DFT results

With r2SCAN, we obtain for the (100) facet of monoclinic Zn5Ga12O2N14 [Pm, No. 6] (remark: may be polar) a surface formation energy of 1.66 J m⁻².
Calculations on orthorhombic W6O15N [Pmma, No. 51] with r2SCAN yield a ρ of 8.11 g/cc, a formation energy with respect to competing phases of 45 meV atom⁻¹, an atomisation energy per atom of 6.46 eV atom⁻¹ and a DOS at E_F of 0.30 per eV per atom.
Calculations on the (10-1) facet of monoclinic CsGeH3 [P21/m, No. 11] with r2SCAN+rVV10 yield a surface formation energy of 0.23 J m⁻².
Calculations on orthorhombic Sc3BO6 [Cmc21, No. 36] with r2SCAN+rVV10 yield a cell volume per atom of 10.0 Å3/atom.